Crystal	Symmetry	Theory	Real part ε1 of the complex permittivity for 633 nm light	Imaginary permittivity ε″ at 633 nm
Y6AuP2Se3	C2/m, #12	r2SCAN	0.55	5.0